Simulation summary

At the ωB97M-V/SMD//B3LYP-D4 level, the breaking of the Si-O bond in a cluster model of SiO₂, SiF₃-OSiH₃, on reaction with OH⁻ in the aqueous phase (3 extra explicit H2O, [etchant] = 1 M, associative pathway) (remark: this method missed its lab check) shows a gas-phase electronic energy term in the Gibbs free energy barrier ΔG‡ at 25 °C of 57.1 kJ mol⁻¹, a solvation contribution to the Gibbs free energy of activation (implicit solvent, 25 °C) of 3.6 kJ mol⁻¹, a contribution of the zero-point energy change to the free energy of activation at 25 °C of -5.3 kJ mol⁻¹, a thermal correction to ΔH‡ at 25 °C (ZPE not included) of -7.5 kJ mol⁻¹ and a ΔG‡ − ΔH‡ at 25 °C (entropic term, −TΔS‡) of 18.1 kJ mol⁻¹.
At the harmonic transition-state theory on r2SCAN+rVV10//rev-vdW-DF2 level, *CH₃N → *CH₂N + *H on Al₃Ta(110) (Al-terminated) (remark: the same calculation in rev-vdW-DF2 missed its lab check on barriers) shows a base-10 logarithm of the forward reaction rate constant in s⁻¹ at 200 °C of 0.2, a base-10 logarithm of the forward reaction rate constant in s⁻¹ at 300 °C of 2.5, a base-10 logarithm of the forward reaction rate constant in s⁻¹ at 400 °C of 4.1 and a 300 °C reverse rate constant per site at unit coverages, log10(k/s⁻¹) of 11.1.